First-principles data

| formula | system | method | remark | result |
|---|---|---|---|---|
| amorphous Al2O3 with 7.2 OH per 100 Å² of surface | aniline adsorbed, simulation cell cross-section 1.11 nm² | transition-state theory on ωB97M-V//r2SCAN+rVV10 | not checked against measurements; one patch of a glass that a learned potential made; the slab has a lower form | Arrhenius Ea for molecular desorption at 250 °C 1.41 eV; log10 of the rate coefficient for molecular desorption in s⁻¹ at 150 °C 1.2; log10 of the rate coefficient for molecular desorption in s⁻¹ at 250 °C 4.5; log10 of the rate coefficient for molecular desorption in s⁻¹ at 350 °C 6.6; log10 of the rate coefficient for molecular desorption in s⁻¹ at 450 °C 8.2 |
| bare W(110) | (cyclopentadienyl)trimethoxohafnium adsorbed on a full inhibitor layer of butanethiol (bound by BuSH → C4H9* + S* + ½ H2; 2.7 per nm²), less one molecule per cell,, 1.48 nm² cell | transition-state theory on optB88-vdW//r2SCAN+rVV10 | not checked against measurements; with estimated vibrations | Arrhenius Ea for molecular desorption at 250 °C 1.04 eV; log10 of the rate coefficient for molecular desorption in s⁻¹ at 150 °C 5.9; log10 of the rate coefficient for molecular desorption in s⁻¹ at 250 °C 8.3; log10 of the rate coefficient for molecular desorption in s⁻¹ at 350 °C 9.9 |
| methyl-functionalized amorphous SiO2 (model of SiOCH) with 2.8 Si-CH3/nm² and 1.4 OH/nm² | pyridine adsorbed, simulation cell cross-section 1.45 nm² | transition-state theory on HSE06-D3(BJ)//r2SCAN+rVV10 | not checked against measurements; one patch of a glass that a learned potential made; the slab may have a lower form | Arrhenius Ea for molecular desorption at 250 °C 0.82 eV; log10 of the rate coefficient for molecular desorption in s⁻¹ at 150 °C 6.7; log10 of the rate coefficient for molecular desorption in s⁻¹ at 250 °C 8.6; log10 of the rate coefficient for molecular desorption in s⁻¹ at 350 °C 9.9; log10 of the rate coefficient for molecular desorption in s⁻¹ at 450 °C 10.8 |
| amorphous HfO2 with 6.7 OH per 100 Å² of surface | (2,4-dimethylpentadienyl)(ethylcyclopentadienyl)ruthenium adsorbed, simulation cell cross-section 1.19 nm² | transition-state theory on rev-vdW-DF2//r2SCAN+rVV10 | not checked against measurements; one patch of a glass that a learned potential made | Arrhenius Ea for molecular desorption at 250 °C 1.02 eV; log10 of the rate coefficient for molecular desorption in s⁻¹ at 150 °C 5.8; log10 of the rate coefficient for molecular desorption in s⁻¹ at 250 °C 8.2; log10 of the rate coefficient for molecular desorption in s⁻¹ at 350 °C 9.7; log10 of the rate coefficient for molecular desorption in s⁻¹ at 450 °C 10.8 |
| bare Ru(0001) | thiophene adsorbed, 1.01 nm² cell | transition-state theory on optB88-vdW//r2SCAN+rVV10 | not checked against measurements | Arrhenius Ea for molecular desorption at 250 °C 2.39 eV; log10 of the rate coefficient for molecular desorption in s⁻¹ at 150 °C -10.2; log10 of the rate coefficient for molecular desorption in s⁻¹ at 250 °C -4.7; log10 of the rate coefficient for molecular desorption in s⁻¹ at 350 °C -1.0; log10 of the rate coefficient for molecular desorption in s⁻¹ at 450 °C 1.6 |
| amorphous MoO3 slab with a surface OH density of 4.1 per nm², modeling the native oxide on molybdenum | methoxo(methyl)bis(methylcyclopentadienyl)hafnium adsorbed, simulation cell cross-section 1.46 nm² | transition-state theory on r2SCAN+rVV10 | not checked against measurements; a lower, reacted state exists; an electron probably moves on adsorption; one patch of a glass that a learned potential made | Arrhenius Ea for molecular desorption at 250 °C 0.98 eV; log10 of the pre-exponential factor for molecular desorption in s⁻¹ at 250 °C 19.2; log10 of the rate coefficient for molecular desorption in s⁻¹ at 150 °C 7.4; log10 of the rate coefficient for molecular desorption in s⁻¹ at 250 °C 9.7; log10 of the rate coefficient for molecular desorption in s⁻¹ at 350 °C 11.2; log10 of the rate coefficient for molecular desorption in s⁻¹ at 450 °C 12.2 |
| amorphous Si3N4 with 4.3 NH2 and 4.3 NH per nm² | H2 adsorbed on a full inhibitor layer of benzotriazole (bound by benzotriazole + NH2* → C6H4N3* + NH3; 3.4 per nm²), 1.16 nm² cell | transition-state theory on r2SCAN+rVV10 | this method missed its lab check on layers' densities and losses; one patch of a glass that a learned potential made; the slab has a lower form | Arrhenius Ea for molecular desorption at 250 °C 0.04 eV; log10 of the pre-exponential factor for molecular desorption in s⁻¹ at 250 °C 12.9; log10 of the rate coefficient for molecular desorption in s⁻¹ at 150 °C 12.4; log10 of the rate coefficient for molecular desorption in s⁻¹ at 250 °C 12.5; log10 of the rate coefficient for molecular desorption in s⁻¹ at 350 °C 12.6; log10 of the rate coefficient for molecular desorption in s⁻¹ at 450 °C 12.6 |
| bare (111) face of copper | HfCl4 adsorbed on a full inhibitor layer of pyrrole (bound by pyrrole → C4H4N* + ½ H2; 4.0 per nm²), simulation cell cross-section 1.48 nm² | transition-state theory on rev-vdW-DF2//r2SCAN+rVV10 | not checked against measurements; the inhibitors move aside, over an unknown barrier; with estimated vibrations | Arrhenius Ea for molecular desorption at 250 °C 0.84 eV; log10 of the rate coefficient for molecular desorption in s⁻¹ at 150 °C 6.8; log10 of the rate coefficient for molecular desorption in s⁻¹ at 250 °C 8.7; log10 of the rate coefficient for molecular desorption in s⁻¹ at 350 °C 10.0 |